amorphous Ga-Zn-O with Ga:Zn = 2:1, Ga atom (with a share of the trapped electrons; neighbours O at 1.90, 1.98, 2.01 and 2.11 Å; nearest metal Ga at 2.61 Å; 1.56 Å from the defect) at an O vacancy (charge 0; the missing O was bonded to 3 Ga; nearest metals Ga at 1.4 Å, Ga at 1.6 Å, Ga at 2.3 Å, Ga at 3.4 Å and Zn at 3.4 Å)
functional: r2SCAN ΔSCF
remark: not checked against measurements; a learned potential made the glass
Ga 2p core-level shift (CLS) from the mean Ga binding energy in the pristine film: -0.31 eV

amorphous In-Ga-Zn oxide (In:Ga:Zn = 4:2:3), Ga atom (neighbours O at 1.78, 1.81, 1.86 and 1.91 Å; nearest metal Zn at 2.83 Å; 2.56 Å from the defect) at an O vacancy (charge +2; the missing O was bonded to 2 In and 2 Ga; nearest metals Ga at 2.3 Å, In at 2.3 Å, Ga at 2.6 Å, In at 2.6 Å and In at 3.4 Å)
functional: LAK ΔSCF on r2SCAN geometries
remark: not checked against measurements; a learned potential made the glass; without the cell's charged background, about 0.2 eV higher per unit of positive charge
Ga 2p core-level shift (CLS) from the mean Ga binding energy in the pristine film: 0.39 eV

amorphous InGaZnO4 of low density (5.24 g/cm³), Ga atom (neighbours O at 1.88, 1.90 and 1.92 Å; H at 1.58 Å; nearest metal In at 3.05 Å; 1.58 Å from the defect) at an O vacancy holding one H (charge +1; as H on metal; the missing O was bonded to 2 Ga and 1 Zn; nearest metals Ga at 1.8 Å, Ga at 2.1 Å, Zn at 2.7 Å, In at 3.6 Å and In at 3.9 Å)
functional: r2SCAN ΔSCF
remark: not checked against measurements; a learned potential made the glass; without the cell's charged background, about 0.2 eV higher per unit of positive charge
Ga 2p core-level shift (CLS) from the mean Ga binding energy in the pristine film: 0.59 eV

β-gallium oxide, atom: Ga with 6 O at 1.94 to 2.08 Å
functional: r2SCAN ΔSCF
remark: such values missed their lab check
Ga 2p XPS chemical shift vs. the mean of all gallium sites in the defect-free crystal: -0.04 eV

amorphous In-Ga-Zn oxide (In:Ga:Zn = 5:1:6), nearest metal to an H on metal at an O vacancy holding one H (charge +1)
functional: LAK ΔSCF on r2SCAN geometries
remark: not checked against measurements; a learned potential made the glass; without the cell's charged background, about 0.2 eV higher per unit of positive charge
Ga 2p ⟨ΔE_b⟩ over 4 Ga sites (zero at the mean Ga binding energy of the film without defects): 0.32 eV
min. ΔBE(Ga 2p) (4 Ga sites, vs. mean Ga BE of the defect-free film): 0.13 eV
Ga 2p core-level shift (CLS) from the mean Ga 2p BE of the defect-free film, maximum across the 4 sites that are Ga: 0.51 eV
In 3d ⟨ΔE_b⟩ over 4 In sites (zero at the mean In binding energy of the film without defects): 0.20 eV
min. ΔBE(In 3d) (4 In sites, vs. mean In BE of the defect-free film): 0.10 eV
In 3d core-level shift (CLS) from the mean In 3d BE of the defect-free film, maximum across the 4 sites that are In: 0.36 eV

wurtzite gallium nitride [#186], P on the N site adjacent to interstitial H (P_N–H_i), charge -1, atom: Ga with 1 H at 1.63 Å, 3 N at 1.99 to 2.00 Å and 1 P at 2.25 Å, 1.6 Å from the defect
functional: PBEsol ΔSCF on r2SCAN geometries
remark: such values missed their lab check, which had only other elements
Ga 2p binding energy shift with respect to the pristine bulk: -1.04 eV

Al2O3/Al0.25Ga0.75N(0001), Ga atom (bonded to 3 N at 1.97 to 2.01 Å; 1.9 Å from the defect's centre; 5.9 Å into the Al0.25Ga0.75N from the interface at the Ga face (0001) of Al0.25Ga0.75N) at an N vacancy (charge 0; spin moment 1 μB; 6.1 Å into the Al0.25Ga0.75N from the interface at the N face (000-1) of Al0.25Ga0.75N) in a stack
functional: HSE06 ΔSCF
remark: atoms' shifts narrowly missed their lab check; one small model of the interface; the glass has partly ordered; the mean of any spin-split line
Ga 2p binding energy shift referenced to the average in the interior of defect-free Al0.25Ga0.75N: -0.40 eV

amorphous mixed oxide of indium, gallium and zinc in the atomic proportions 1:2:1, Ga atom (neighbours O at 1.83, 1.84, 1.93, 1.96 and 2.20 Å; nearest metal Ga at 3.01 Å; 2.26 Å from the defect) at interstitial H (charge +1; as a hydroxyl; nearest metals Ga at 2.3 Å, Zn at 2.4 Å, Ga at 2.5 Å, Zn at 2.7 Å and Ga at 2.9 Å)
functional: HSE06 ΔSCF on r2SCAN geometries
remark: not checked against measurements; a learned potential made the glass; without the cell's charged background, about 0.2 eV higher per unit of positive charge
Ga 2p core-level shift (CLS) from the mean Ga binding energy in the pristine film: 0.19 eV

amorphous mixed oxide of indium, gallium and zinc in the atomic proportions 2:1:1, Ga atom (with a share of the trapped electrons; neighbours O at 1.86 and 1.90 Å; H at 1.99 Å; nearest metal Ga at 2.48 Å; 1.99 Å from the defect) at an O vacancy holding one H (charge -1; as H on metal; the missing O was bonded to 1 In, 1 Ga and 1 Zn; nearest metals Zn at 1.9 Å, In at 2.2 Å, Ga at 2.4 Å, Ga at 3.0 Å and Ga at 3.4 Å)
functional: HSE06 ΔSCF on r2SCAN geometries
remark: not checked against measurements; a learned potential made the glass; metals trap two of the electrons, and in HSE06 such forms are almost never as stable as charge +1; includes a lasting rearrangement of the glass; without the cell's charged background, about 0.2 eV higher per unit of positive charge
Ga 2p core-level shift (CLS) from the mean Ga binding energy in the pristine film: 0.03 eV

amorphous mixed oxide of indium, gallium and zinc in the atomic proportions 1:4:1, Ga atom (neighbours O at 1.82, 1.86, 1.86 and 1.92 Å; nearest metal Ga at 3.06 Å; 2.2 Å from the defect) at an O vacancy (charge +2; the missing O was bonded to 3 Ga; nearest metals Ga at 2.0 Å, Ga at 2.1 Å, Ga at 2.2 Å, Ga at 2.9 Å and Ga at 3.5 Å)
functional: HSE06 ΔSCF on r2SCAN geometries
remark: not checked against measurements; a learned potential made the glass; includes a lasting rearrangement of the glass; without the cell's charged background, about 0.2 eV higher per unit of positive charge
Ga 2p core-level shift (CLS) from the mean Ga binding energy in the pristine film: 0.58 eV

amorphous In-Ga oxide (In:Ga = 1:1), Ga atom (with a share of the trapped electrons; neighbours O at 1.87, 1.88 and 2.03 Å; nearest metal In at 2.68 Å; 3.89 Å from the defect) at interstitial H (charge -1; as a hydroxyl; nearest metals Ga at 2.4 Å, Ga at 2.5 Å, Ga at 2.5 Å, Ga at 2.8 Å and In at 2.9 Å)
functional: r2SCAN ΔSCF
remark: not checked against measurements; a learned potential made the glass; it may ionize in a larger cell; metals trap two of the electrons, and in HSE06 such forms are almost never as stable as charge +1; includes a lasting rearrangement of the glass; without the cell's charged background, about 0.2 eV higher per unit of positive charge
Ga 2p core-level shift (CLS) from the mean Ga binding energy in the pristine film: -1.21 eV

Si3N4/GaN stack with interfaces on the polar GaN faces, Ga atom (bonded to 3 N at 1.90 to 1.93 Å; 1.9 Å from the defect's centre; 0.8 Å into the GaN from the interface at the Ga face (0001) of GaN) at an N vacancy (charge +1; 1.4 Å into the GaN from the interface at the Ga face (0001) of GaN) in a stack
functional: r2SCAN ΔSCF on HSE06 geometries
remark: atoms' shifts narrowly missed their lab check; one small model of the interface
Ga 2p chemical shift relative to the same atom in the absence of the defect: 0.62 eV

amorphous In-Ga-O with In:Ga = 1:5, Ga atom (neighbours O at 1.86, 1.87 and 1.92 Å; H at 1.53 Å; nearest metal Ga at 2.94 Å; 1.53 Å from the defect) at interstitial H (charge -1; as H on metal; nearest metals Ga at 1.5 Å, Ga at 2.5 Å, In at 2.5 Å, Ga at 3.0 Å and Ga at 3.2 Å)
functional: LAK ΔSCF on r2SCAN geometries
remark: not checked against measurements; a learned potential made the glass; usually not the lowest form at this charge; includes a lasting rearrangement of the glass; without the cell's charged background, about 0.2 eV higher per unit of positive charge
Ga 2p core-level shift (CLS) from the mean Ga binding energy in the pristine film: -0.50 eV

amorphous mixed oxide of indium, gallium and zinc in the atomic proportions 2:2:1, Ga atom (neighbours O at 1.88, 1.92, 1.92, 1.96 and 1.98 Å; nearest metal Zn at 3.15 Å), quenched, defect-free, sample ID 3
functional: HSE06 ΔSCF on r2SCAN geometries
remark: not checked against measurements; a learned potential made the glass
Ga 2p core-level shift (CLS) from the mean Ga binding energy in the pristine film: -0.13 eV

wurtzite zinc oxide [#186], Ga on the Zn site adjacent to the Zn vacancy (GaZn–VZn), charge -1, atom: Ga with 4 O at 1.81 to 1.89 Å, part of the defect
functional: r2SCAN ΔSCF
remark: such values missed their lab check, which had only other elements
ΔE_B(Ga 2p) relative to Ga_Zn (q = +1): -0.99 eV
initial-state contribution to the Ga 2p core-level shift relative to substitutional Ga on the Zn site in charge state +1: -1.01 eV
final-state screening term in ΔE_B(Ga 2p) relative to Ga_Zn(q = +1): 0.02 eV

bilayer model 2 of a-SiO2 on top of a-InGaZnO4, Ga atom (bonded to 4 O at 1.82 to 1.87 Å; 2.3 Å from the defect's centre; 3.5 Å into the amorphous InGaZnO4 from the interface) at interstitial H (charge +1; 5.0 Å into the amorphous InGaZnO4 from the interface) in a stack
functional: r2SCAN ΔSCF on HSE06 geometries
remark: atoms' shifts narrowly missed their lab check; one small model of the interface; includes a wider rearrangement of the stack
ΔBE(Ga 2p) vs. the interior mean of defect-free amorphous InGaZnO4: 0.32 eV

SiO2/GaN stack with interfaces on the polar GaN faces, Ga atom (bonded to 3 N at 1.93 to 1.95 Å; 1.9 Å from the defect's centre; 5.9 Å into the GaN from the interface at the Ga face (0001) of GaN) at an N vacancy (charge +1; 5.9 Å into the GaN from the interface at the N face (000-1) of GaN) in a stack
functional: r2SCAN ΔSCF on HSE06 geometries
remark: atoms' shifts narrowly missed their lab check; one small model of the interface
Ga 2p chemical shift relative to the same atom in the absence of the defect: 0.55 eV

amorphous mixed oxide of indium, gallium and zinc in the atomic proportions 1:1:4, Ga atom (neighbours O at 1.82, 1.85, 1.91 and 1.92 Å; nearest metal Zn at 2.96 Å), quenched, defect-free, sample ID 3
functional: r2SCAN ΔSCF
remark: not checked against measurements; a learned potential made the glass
Ga 2p core-level shift (CLS) from the mean Ga binding energy in the pristine film: 0.15 eV

coherent epitaxial film of Al0.25Ga0.75N on the (0001) surface of GaN, Ga atom (bonded to 1 H at 1.83 Å and 4 N at 1.97 to 2.03 Å; bonded to the added H; 6.1 Å into the GaN from the interface at the Ga face (0001) of GaN) at interstitial H (charge -1; 5.5 Å into the GaN from the interface at the Ga face (0001) of GaN) in a stack
functional: HSE06 ΔSCF
remark: atoms' shifts narrowly missed their lab check; one small model of the interface; the alloy is an ordered stand-in
Ga 2p chemical shift relative to the same atom in the absence of the defect: -0.70 eV

all-amorphous HfO2-on-In3GaZn2O8 stack, Ga atom (bonded to 3 O at 1.85 to 1.98 Å and 1 Zn at 2.48 Å; 5.2 Å from the defect's centre; 1.1 Å into the amorphous In3GaZn2O8 from the interface) at an O vacancy with added H (charge +1; 0.4 Å into the amorphous HfO2 from the interface) in a stack
functional: HSE06 ΔSCF
remark: atoms' shifts narrowly missed their lab check; one small model of the interface; atoms move off their sites; the passivant doesn't stay bonded at the defect
Ga 2p chemical shift relative to the same atom in the absence of the defect: -0.14 eV

amorphous mixed oxide of indium, gallium and zinc in the atomic proportions 2:3:1, Ga atom (neighbours O at 1.81, 1.81, 1.83 and 1.94 Å; nearest metal Zn at 2.79 Å; 2.73 Å from the defect) at an O vacancy (charge +2; the missing O was bonded to 2 Ga and 1 Zn; nearest metals Zn at 1.6 Å, Ga at 2.4 Å, Ga at 2.7 Å, Zn at 3.5 Å and Ga at 3.5 Å)
functional: LAK ΔSCF on r2SCAN geometries
remark: not checked against measurements; a learned potential made the glass; without the cell's charged background, about 0.2 eV higher per unit of positive charge
Ga 2p core-level shift (CLS) from the mean Ga binding energy in the pristine film: 0.18 eV

amorphous mixed oxide of indium, gallium and zinc in the atomic proportions 2:1:2, Ga atom (with a share of the trapped electrons; neighbours O at 1.91, 1.99 and 2.05 Å; nearest metal In at 3.09 Å; 1.56 Å from the defect) at an O vacancy holding one H (charge -1; as H on metal; the missing O was bonded to 3 In and 1 Ga; nearest metals Ga at 1.6 Å, In at 2.2 Å, In at 2.4 Å, In at 2.5 Å and Ga at 3.4 Å)
functional: r2SCAN ΔSCF
remark: not checked against measurements; a learned potential made the glass; the structure isn't a minimum in HSE06; it may ionize in a larger cell; metals trap two of the electrons, and in HSE06 such forms are almost never as stable as charge +1; without the cell's charged background, about 0.2 eV higher per unit of positive charge
Ga 2p core-level shift (CLS) from the mean Ga binding energy in the pristine film: -0.64 eV

zincblende gallium arsenide, interstitial H (H_i), charge +1, atom: Ga with 1 H at 1.87 Å and 3 As at 2.40 Å, 1.9 Å from the defect
functional: PBEsol ΔSCF on r2SCAN geometries
remark: such values missed their lab check, which had only other elements; one k-point can split like atoms by about 0.3 eV
Ga 2p binding energy shift with respect to the pristine bulk: 0.68 eV

tetragonal rutile tin dioxide, Ga on the Sn site adjacent to Sb on the Sn site (GaSn–SbSn), charge 0, atom: Ga with 6 O at 1.99 to 2.08 Å, part of the defect
functional: HSE06 ΔSCF on r2SCAN geometries
remark: such values missed their lab check, which had only other elements
ΔE_B(Ga 2p) relative to Ga_Sn (q = -1): 0.55 eV

all-amorphous HfO2-on-InGaZn4O7 stack, Ga atom (bonded to 5 O at 1.86 to 2.00 Å; 5.9 Å into the amorphous InGaZn4O7 from the interface) in a stack
functional: PBEsol ΔSCF on HSE06 geometries
remark: atoms' shifts narrowly missed their lab check; one small model of the interface
ΔBE(Ga 2p) vs. the amorphous InGaZn4O7 interior mean: -0.04 eV
Ga 2p XPS shift (initial-state part, referenced to the average peak position inside the amorphous InGaZn4O7 film): -0.08 eV
electronic relaxation contribution to the Ga 2p BE shift from the average over interior gallium atoms of the amorphous InGaZn4O7: 0.04 eV

amorphous In-Ga-O with In:Ga = 3:1, Ga atom (neighbours O at 1.80, 1.85 and 1.87 Å; H at 1.61 Å; nearest metal In at 3.02 Å; 1.61 Å from the defect) at an O vacancy holding two H (charge 0; as two H on metals; the missing O was bonded to 1 In and 2 Ga; nearest metals Ga at 1.8 Å, In at 2.2 Å, Ga at 2.5 Å, Ga at 2.9 Å and Ga at 3.5 Å)
functional: LAK ΔSCF on r2SCAN geometries
remark: not checked against measurements; a learned potential made the glass
Ga 2p core-level shift (CLS) from the mean Ga binding energy in the pristine film: 0.04 eV

amorphous In-Ga-O with In:Ga = 1:2, Ga atom (neighbours O at 1.87, 1.90, 1.91, 1.98 and 1.99 Å; nearest metal Ga at 3.05 Å), quenched, defect-free, sample ID 2
functional: r2SCAN ΔSCF
remark: not checked against measurements; a learned potential made the glass
Ga 2p core-level shift (CLS) from the mean Ga binding energy in the pristine film: 0.15 eV

CuAu-I ordered InGaAs2 [P-4m2], vacancy of Ga next to interstitial H, In and Ga in alternate (001) planes (the real alloy is mostly random), charge -2, atom: Ga with 4 As at 2.42 to 2.52 Å, 4.1 Å from the defect
functional: HSE06 ΔSCF on r2SCAN geometries
remark: such values missed their lab check, which had only other elements; one k-point can split like atoms by about 0.3 eV
Ga 2p binding energy shift with respect to the pristine bulk: -0.61 eV

amorphous mixed oxide of indium, gallium and zinc in the atomic proportions 1:3:2, Ga atom (neighbours O at 1.85, 1.88 and 1.89 Å; H at 1.58 Å; nearest metal Zn at 2.91 Å; 1.58 Å from the defect) at interstitial H (charge -1; as H on metal; nearest metals Ga at 1.6 Å, Ga at 2.5 Å, Zn at 2.8 Å, Zn at 2.9 Å and Zn at 3.4 Å)
functional: HSE06 ΔSCF on r2SCAN geometries
remark: not checked against measurements; a learned potential made the glass; usually not the lowest form at this charge; includes a lasting rearrangement of the glass; without the cell's charged background, about 0.2 eV higher per unit of positive charge
Ga 2p core-level shift (CLS) from the mean Ga binding energy in the pristine film: -0.57 eV

bixbyite In2O3 [Ia-3], Ga on In's site next to a vacancy of In, charge -3, on the In site with 6 O at 2.18 Å and the In site with 6 O at 2.13 to 2.23 Å, atom: Ga with 6 O at 1.87 to 2.21 Å, part of the defect
functional: PBEsol ΔSCF on r2SCAN geometries
remark: such values missed their lab check, which had only other elements
ΔE_B(Ga 2p) relative to Ga_In (q = 0): -0.90 eV

amorphous mixed oxide of indium, gallium and zinc in the atomic proportions 1:3:6, Ga atom (with a share of the trapped electrons; neighbours O at 1.83, 1.83 and 1.93 Å; nearest metal Zn at 2.64 Å; 1.58 Å from the defect) at an O vacancy (charge 0; the missing O was bonded to 1 Ga and 3 Zn; nearest metals Ga at 1.6 Å, Zn at 1.6 Å, Zn at 1.9 Å, Zn at 2.5 Å and Zn at 3.3 Å)
functional: r2SCAN ΔSCF
remark: not checked against measurements; a learned potential made the glass
Ga 2p core-level shift (CLS) from the mean Ga binding energy in the pristine film: -0.36 eV

all-amorphous Al2O3-on-In3GaZn2O8 stack, Ga atom (bonded to 5 O at 1.85 to 2.01 Å; 1.9 Å from the defect's centre; 0.8 Å into the amorphous In3GaZn2O8 from the interface) at an O vacancy (charge +2; 0.1 Å into the amorphous In3GaZn2O8 from the interface) in a stack
functional: PBEsol ΔSCF on HSE06 geometries
remark: atoms' shifts narrowly missed their lab check; one small model of the interface; includes a wider rearrangement of the stack; atoms move off their sites
ΔBE(Ga 2p) vs. the interior mean of defect-free amorphous In3GaZn2O8: -0.01 eV
initial-state contribution to the Ga 2p core-level shift relative to the mean line position inside defect-free amorphous In3GaZn2O8: -0.19 eV
core-hole screening part of the gallium 2p XPS peak shift from the mean position inside the defect-free amorphous In3GaZn2O8 layer: 0.18 eV